With LAK on r2SCAN geometries, we obtain for a Zn atom (neighbours O at 1.96, 1.99, 2.01 and 2.38 Å; H at 1.66 Å; nearest metal Ga at 2.94 Å; 1.66 Å from the defect) at an O vacancy holding one H (charge -1; as H on metal; the missing O was bonded to 2 In and 2 Zn; nearest metals Zn at 2.0 Å, In at 2.3 Å, In at 2.4 Å, Ga at 2.5 Å and Zn at 2.6 Å) in amorphous indium gallium zinc oxide with an atomic ratio of In:Ga:Zn = 3:1:1 (remark: such values missed their lab check; a learned potential made the glass; it may ionize in a larger cell; metals trap two of the electrons, and in HSE06 such forms are almost never as stable as charge +1) a quadrupole coupling C_Q of ⁶⁷Zn of 20.8 MHz and a field-gradient asymmetry η of 0.21. Calculations on the reaction WF6 → WF5* + F* (opening one of the surface's Si-O bonds) on amorphous SiO2 with a methylated surface, used as a model of SiOCH, having 2.8 Si-CH3 and 1.4 OH per square nanometer (10 Pa gas pressure, 1.45 nm² cell) with transition-state theory on optB88-vdW//r2SCAN+rVV10 (remark: r2SCAN+rVV10 missed its lab check on sticking probabilities; one patch of a glass that a learned potential made; the product can fall back, so it assumes a further step that takes 1 s; the slab may have a lower form; with estimated vibrations) yield a log10 of the net rate per site in s⁻¹, ignoring competing reactions (150 °C) of -14.7, a log10 of the net rate per site in s⁻¹, ignoring competing reactions (250 °C) of -14.5, a log10 of the net rate per site in s⁻¹, ignoring competing reactions (350 °C) of -14.4 and a log10 of the net rate per site in s⁻¹, ignoring competing reactions (450 °C) of -14.3. Calculations on a surface N atom (bonded to 3 Al, and to Ru of the adsorbate; level with the adsorbate-free surface's top heavy atom; one of 2 alike) beside intact adsorbed RuCp2 on bare AlN(10-10) surface (adsorbed at a surface density of 1.08 × 10¹⁴ per cm²) with HSE06 ΔSCF on r2SCAN+rVV10 geometries (remark: its lab check passed, but had no case like this; partly dissociated, with a bond stretched by over 18%) yield a core-level N 1s binding energy (from the vacuum level of the adsorbate-free surface, calibrated to one measured line) of 400.84 eV and a core-level N 1s binding-energy shift (relative to the substrate's own line) of -0.28 eV. Calculations on an ordered monolayer of the carboxylic acid C13H10O2 (R-COOH → RCOO* + ½ H2, R = biphenyl-4-yl) on unmodified ruthenium (0001) (3.97 molecules per square nanometre, with 2 in the computational cell) with rev-vdW-DF2 (remark: this kind of calculation missed its lab check; such tilts were far too large) yield a mean tilt of the tails from the surface normal of 10.5 degrees. With r2SCAN on r2SCAN+rVV10 geometries, we obtain for a surface Al atom (bonded to 6 O; 0.7 Å below the adsorbate-free surface's top heavy atom) beside the adsorbed product of the step SiMe3(NMe2) → SiMe3* + NMe2* on clean α-Al2O3(0001) slab (adsorbed at a surface density of 0.73 × 10¹⁴ per cm²) (remark: the product may have lower forms) a Bader charge of Al (ground state) of 2.49 e and a Bader charge of Al (with the core hole, counting its charge) of 2.92 e. Calculations on wurtzite AlN doped with 8.33% Lu on the cation sites ((0001) film, +1% epitaxial strain, one Al44Lu4N48 SQS supercell) with r2SCAN+rVV10 yield a mean Bader charge of Al of 2.50 e, a mean Bader charge of Lu of 1.94 e and a mean Bader charge of N of -2.45 e. With r²SCAN, we obtain for a Ga atom (bonded to 4 O; 3.89 Å from the defect) at an O vacancy holding one H (charge -1; as H on metal; the missing O was bonded to 1 Ga and 3 Zn; nearest metals Zn at 2.0 Å, Ga at 2.2 Å, Zn at 2.5 Å, Zn at 2.5 Å and Zn at 2.7 Å) in amorphous InGaZnO4 of low density (5.53 g/cm³) (remark: not checked against measurements; a learned potential made the glass; it may ionize in a larger cell; metals trap two of the electrons, and in HSE06 such forms are almost never as stable as charge +1; without the cell's charged background, about 0.2 eV higher per unit of positive charge; with the core hole its sign may differ) an initial-state Ga 1s binding-energy shift (relative to its element's mean in the defect-free film) of 0.15 eV and an initial-state Ga 1s binding-energy shift (relative to the same atom without the defect) of -0.19 eV. With PBEsol ΔSCF on HSE06 geometries, we obtain for a Si atom (bonded to 3 Si at 2.35 to 2.49 Å; 2.0 Å from the defect's centre; 7.8 Å into the Si from the interface) at a Si vacancy (charge 0; 8.8 Å into the Si from the interface) in a stack of (001)Si/SiO2 structure (model no. 3) (remark: atoms' shifts narrowly missed their lab check; one small model of the interface; the frozen core made Si's shifts 12% too large in test molecules) a final-state (screening) part of the Si 2p shift (relative to the mean line inside the Si without the defect) of -0.42 eV. With RPBE//rev-vdW-DF2, we obtain for the reaction Al(acac)(CH3)* → Al(CH3)* + acac* on Rh(111) (acac: acetylacetonate) (remark: this method puts whole depositions too far uphill) a reaction energy (each species adsorbed separately) of 0.87 eV. With PBEsol, we obtain for Zn-Ta co-doped wurtzite AlN with 4.17% Zn and 2.08% Ta on the cation sites (cell relaxed to zero stress, single Al45Zn2TaN48 SQS, all units switched together via the layered hexagonal phase) (remark: the same calculation in r2SCAN+rVV10 missed its lab check; real films switch at far lower fields) an intrinsic coercive field from the path's steepest slope (forward) of 25.1 MV/cm and an intrinsic coercive field from the path's steepest slope (backward) of 24.9 MV/cm. Calculations on gaseous RhCp(C2H4)2 (name: (cyclopentadienyl)bis(ethylene)rhodium) with binary-encounter-Bethe (BEB) theory on Hartree-Fock orbitals with an ωB97M-V threshold (remark: not checked against measurements; Hartree-Fock's electronic state may differ from DFT's) yield a total electron-impact ionization cross section at 8 eV of 0.151 Å², a total electron-impact ionization cross section at 10 eV of 0.803 Å², a total electron-impact ionization cross section at 12 eV of 2.08 Å², a total electron-impact ionization cross section at 15 eV of 4.69 Å², a total electron-impact ionization cross section at 20 eV of 10.1 Å² and a total electron-impact ionization cross section at 30 eV of 18.3 Å². Calculations on a single Ag adatom on Si(100)-(2×1), with one H on each dimer atom with rev-vdW-DF2 (remark: the same calculation in r2SCAN+rVV10 missed its lab check on metal adatoms; it lies within the top layers, so is no ordinary adatom) yield an adsorption energy from the free atom (negative if bound) of -1.000 eV. With r²SCAN, we obtain for an O atom (bonded to 2 In and 2 Zn; 3.05 Å from the defect) at an O vacancy (charge +2; the missing O was bonded to 3 In and 1 Zn; nearest metals Zn at 1.9 Å, In at 2.3 Å, In at 2.4 Å, In at 2.6 Å and In at 3.4 Å) in amorphous indium gallium zinc oxide with an atomic ratio of In:Ga:Zn = 3:1:2 (remark: such values missed their lab check; a learned potential made the glass; includes a lasting rearrangement of the glass) a quadrupole coupling C_Q of ¹⁷O of 3.67 MHz and a field-gradient asymmetry η of 0.88. Calculations on amorphous Nb2O5 with one added Al atom (E_F at midgap) with DD-PBE0 on r2SCAN geometries (remark: not checked against measurements; a learned potential made the glass) yield a most stable charge state of 3 e. Calculations on Pd on Ir's site at the top of the slip by 1/6[11-2] on (111) in Ir (Fm-3m) with RPBE on r2SCAN geometries (remark: not checked against measurements) yield a segregation energy (on the site nearest the fault plane, negative if bound) of -0.199 eV. Calculations on a MoS2 nanosheet one layer thick, carrying 11.5 H adatoms per square nanometre (1.40 nm² slab cell) with r2SCAN+rVV10 (remark: a rebuilt layer, which a real surface needn't reach) yield a number of broken back bonds in the cell of 9. With one-shot HSE06 on r2SCAN+rVV10 orbitals and geometries, we obtain for a free-standing ZrO2 slab (parent phase: polar orthorhombic Pca21, orientation: (001), cation layers: 6) (polar axis ∥ c, 1×2 cell (53 Å²), OH⁻ adsorption on the (+) face and H⁺ adsorption on the (−) face, 2 each per cell) (remark: this method missed its lab check; sensitive to the arrangement of H; the k-mesh can miss a band edge) an ionisation energy (from the bulk band edge, polarization's positive face) of 7.49 eV and an ionisation energy (from the bulk band edge, polarization's negative face) of 6.57 eV. With optB88-vdW//rev-vdW-DF2, we obtain for the reaction Sc(CH3NCH2)(N(CH3)2)2* → Sc(N(CH3)2)2* + CH3NCH2* on Al/Sc-terminated Al3Sc(111) (remark: this method puts whole depositions too far uphill) a reaction energy (each species adsorbed separately) of -0.23 eV. Calculations on the reaction cyclo[CCCHCHCHCH]* → CCHCHCHCHC* on Ru/Si-terminated CsCl-type RuSi(110) with harmonic transition-state theory on RPBE//rev-vdW-DF2 yield a log10 of the forward rate constant in s⁻¹ (200 °C) of -2.3, a log10 of the forward rate constant in s⁻¹ (300 °C) of 0.4, a log10 of the forward rate constant in s⁻¹ (400 °C) of 2.2 and a log10 of the backward rate constant in s⁻¹ (300 °C) of 10.0. Calculations on hydrogen on a lattice site in carbon (C) (Fd-3m) (defect charge -1, 2S = 2, H in a relaxed off-centre position, n_def = 1×10²⁰ cm⁻³, phonon-carrier scattering not included) with PBEsol (partly with r2SCAN force constants) + T-matrix and Boltzmann transport (remark: the same calculation in r2SCAN missed its lab check on dopants that give free carriers; leaves out scattering by the defect's spin or reorientation; from a small supercell, whose images affect the defect strongly) yield a mean phonon-defect scattering rate (4 THz) of 0.37 ns⁻¹, a mean phonon-defect scattering rate (6 THz) of 2.0 ns⁻¹, a mean phonon-defect scattering rate (8 THz) of 6.7 ns⁻¹, a mean phonon-defect scattering rate (12 THz) of 46 ns⁻¹, a mean phonon-defect scattering rate (16 THz) of 150 ns⁻¹ and a mean phonon-defect scattering rate (24 THz) of 100 ns⁻¹. Calculations on CH4 adsorbed on the Mo(110)(2×1)-O surface with O in threefold hollows at 1/2 ML (molecular adsorption, coverage 0.89 nm⁻²) with vdW-DF2 (remark: not checked against measurements) yield an adsorption energy (negative if bound) of -0.17 eV. Calculations on an unsupported nanowire of diameter 1.27 nm with its axis along [100], made of wolfram (W) (Im-3m) (25 atoms per unit cell, T = 300 K, transport along the wire axis, projected onto atomic spheres) with r²SCAN yield a share of the ballistic conductance (on the undercoordinated atoms) of 77.0 %. With PBE0-D3(BJ)/SMD//B3LYP-D4 with no outer waters and a literature proton hydration energy, we obtain for the aqueous equilibrium [Ce(H3SiO4)(H2O)7]²⁺ ⇌ [Ce(H3SiO4)(OH)(H2O)6]⁺ + H⁺ (ligand, in any protonation state: silicate) (remark: the same calculation in ωB97M-V/SMD missed its lab check; the method's mean absolute error on like measurements is 4.1 log units) a pKa at 25 °C of 11.0. With harmonic transition-state theory on optB88-vdW//rev-vdW-DF2, we obtain for the reaction Rh(C2H5)Cl2* → RhCl2* + C2H5* on Al/Rh-terminated RhAl(110) (remark: the same calculation in rev-vdW-DF2 missed its lab check on barriers) a log10 of the forward rate constant in s⁻¹ (200 °C) of 3.7, a log10 of the forward rate constant in s⁻¹ (300 °C) of 5.3, a log10 of the forward rate constant in s⁻¹ (400 °C) of 6.3 and a log10 of the backward rate constant in s⁻¹ (300 °C, per site at unit coverages) of 4.1. Calculations on a regular Si-Si bond near the interface of SiO2 on Si0.75Ge0.25(001) strained to Si (1.6 Å into the Si0.75Ge0.25 from interface 1, total charge 0, reaction: Si-Si + NH3 → Si-NH2 + H-Si) with RPBE (remark: one path at one site in one model; the start differs between HSE06 and r2SCAN; not checked against measurements) yield an energy of the initial state relative to the neutral site alone and NH3 in the gas of 1.06 eV. With r2SCAN+rVV10 with PBEsol's Born charges and ε∞, we obtain for perovskite SrTiO3 with 1 Na for Sr and 1 F for O in 8 formula units (lowest arrangement found, stress-free, space group Cm, pseudocubic axes a ≤ b ≤ c, single domain at 0 K and fixed strain) (remark: this method missed its lab check; functionals disagree over twofold along one direction; the cell is polar, so this may be a frozen ferroelectric's response; omits the quantum motion that keeps real SrTiO3 non-polar) a lowest principal static permittivity of 85.8, a middle principal static permittivity of 178 and a highest principal static permittivity of 179. With PBEsol, we obtain for substitutional sulfur on the silicon site in alpha-moly disilicide (remark: not checked against measurements) a change in formation energy at a hydrostatic volume change of -1.5% of 9 meV, a change in formation energy at a hydrostatic volume change of +1.5% of -12 meV, a change in formation energy at -2% biaxial strain in the (001) plane of 66 meV, a change in formation energy at +2% biaxial strain in the (001) plane of -101 meV, a change in formation energy at -1% strain under uniaxial stress along [100] of 9 meV and a change in formation energy at +1% strain under uniaxial stress along [100] of -21 meV. Calculations on a surface Pt atom (bonded to 9 Pt, and to Si of the adsorbate; 0.2 Å above the adsorbate-free surface's top heavy atom) beside the adsorbed product of the step SiMe3(NMe2) → SiMe3* + NMe2* on bare Pt(111) (coverage 0.94 per nm²) with r2SCAN+rVV10 (remark: the program warned about the relaxation's electronic state; the product may have lower forms) yield a shortest bond length Pt-Pt of 2.76 Å, a longest bond length Pt-Pt of 2.96 Å and a bond length Pt-Si (to the adsorbate) of 2.34 Å. Calculations on ScAgSn (P-62m) (relaxed using the r2SCAN functional) with r2SCAN + SOC yield a ballistic conductance per area (across the (0001) plane) of 0.137 ×10¹⁵ S/m², a ballistic conductance per area (across the (10-10) plane) of 0.0869 ×10¹⁵ S/m², a ballistic conductance per area (across the (11-20) plane) of 0.0844 ×10¹⁵ S/m² and a ballistic conductance per area (across the (10-11) plane) of 0.127 ×10¹⁵ S/m². With PBEsol (partly with r2SCAN force constants) + T-matrix and Boltzmann transport, we obtain for Mn on Si's site in beta-Si3N4 (P63/m) (charge -2, 5 unpaired electrons, no free-carrier scattering, 1e20 defects/cm³) (remark: the same calculation in r2SCAN missed its lab check on dopants that give free carriers; leaves out scattering by the defect's spin or reorientation; this method makes the pure crystal's conductivity far too high) a mean phonon-defect scattering rate from the mass change alone (2 THz) of 0.16 ns⁻¹, a mean phonon-defect scattering rate from the mass change alone (3 THz) of 1.1 ns⁻¹, a mean phonon-defect scattering rate from the mass change alone (4 THz) of 3.0 ns⁻¹, a mean phonon-defect scattering rate from the mass change alone (6 THz) of 30 ns⁻¹, a mean phonon-defect scattering rate from the mass change alone (8 THz) of 37 ns⁻¹ and a mean phonon-defect scattering rate from the mass change alone (12 THz) of 32 ns⁻¹. Calculations on the MnP-type NiSi(010)/7 N atoms per nm²/MnP-type NiSi(010) junction (stack order bottom → top, close-packed rows ∥) with r²SCAN (remark: this method missed its lab check; an idealized interface) yield a work of separation (at the weakest cut) of 2.32 J/m². With r²SCAN, we obtain for Zn on the Cu site at the (101)[010] symmetric tilt grain boundary in θ-CuAl2 (energetically preferred site, 0.92 nm² of boundary area per solute atom) (remark: a lower structure of the clean boundary exists) a shortest Zn-Cu distance from the solute of 2.48 Å, a shortest Zn-Al distance from the solute of 2.53 Å and a Voronoi volume of the Zn solute of 13.6 Å³.